Within DFT-PBEsol, PbGe4SeTe4 (I4/mmm) (remark: doubtful: the gap is so narrow that the bands may be inverted) is found to have a me* of 0.09 m0.
ordered Cd₀.₆Mg₀.₄Se (R3m) ([11̄00], [112̄0] shear strain component = +3.6%) was studied in DFT-HSE06, where its calculated band-gap energy equals 1.85 eV.